DFT results

CaSO3 [P21/c] / DFT-HSE06 / calculated smallest direct gap: 6.628 eV
CdGePSb [P1], P1 order with 58% unlike pairs / DFT-r2SCAN (remark: doubtful: the gap is so narrow that the bands may be crossed or inverted) / calculated band gap: 0.1 eV